monoclinic CuRu2O6 [C2] was studied in r2SCAN+U, where its magnetic polarization J equals 0.044 T and its spin polarization of the density of states at the Fermi level equals -12 %.

triclinic AcAg2HgF8 [P-1] was studied in DFT (r2SCAN), where its magnetic polarization J equals 0.062 T and its spin polarization of the density of states at the Fermi level equals -100 %.

Co(SO4)2 [P1] was studied in r2SCAN+U, where its magnetic polarization J equals 0.19 T.

Within r2SCAN+U, Pb2VO(AsO4)2 [P21/c] is found to have a magnetic polarization J of 0.062 T.